Computed values

| Crystal | Space group | Method | Result |
|---|---|---|---|
| Cd(NO3)Br | P21, monoclinic | at 0 K, r²SCAN+rVV10 | maximum clamped Pockels coefficient r^S 5.79 pm/V; maximum clamped electro-optic figure of merit n³r 37.7 pm/V; n³r^S/ε in the optimum orientation (ε ∥ applied field) 3.86 pm/V |
| Rb2MgGeCl6 | Pmc21, orthorhombic | at 0 K, r²SCAN+rVV10 | maximum clamped Pockels coefficient r^S 23.69 pm/V; maximum clamped electro-optic figure of merit n³r 140.2 pm/V; largest clamped electro-optic figure of merit n³r/ε with ε along the field 12.87 pm/V |
| chalcopyrite MgSiP2 | I-42d | at 0 K, r²SCAN+rVV10 | maximum clamped Pockels coefficient r^S 2.68 pm/V; maximum clamped electro-optic figure of merit n³r 57.5 pm/V; largest clamped electro-optic figure of merit n³r/ε with ε along the field 5.72 pm/V |
| Cs2AlH5 | I4mm | at 0 K, r²SCAN | maximum clamped Pockels coefficient r^S 5.38 pm/V; maximum clamped electro-optic figure of merit n³r 28.1 pm/V; n³r^S/ε in the optimum orientation (ε ∥ applied field) 3.72 pm/V |
| Ag2MoO3(TeO3) | R3, rhombohedral | at 0 K, r²SCAN | maximum clamped Pockels coefficient r^S 10.41 pm/V; maximum clamped electro-optic figure of merit n³r 128.1 pm/V; largest clamped electro-optic figure of merit n³r/ε with ε along the field 7.72 pm/V |
| ZnCN2 | R3m | at 0 K, r²SCAN | maximum clamped Pockels coefficient r^S 3.22 pm/V; maximum clamped electro-optic figure of merit n³r 32.8 pm/V; n³r^S/ε in the optimum orientation (ε ∥ applied field) 4.57 pm/V |
| Ag3VO4 | Pmn21 | at 0 K, r²SCAN | maximum clamped Pockels coefficient r^S 3.48 pm/V; maximum clamped electro-optic figure of merit n³r 44.2 pm/V; largest clamped electro-optic figure of merit n³r/ε with ε along the field 4.24 pm/V |
| CdInCl3 | R3m, rhombohedral | at 0 K, r²SCAN+rVV10 | maximum clamped Pockels coefficient r^S 16.76 pm/V; maximum clamped electro-optic figure of merit n³r 126.8 pm/V; largest clamped electro-optic figure of merit n³r/ε with ε along the field 4.26 pm/V |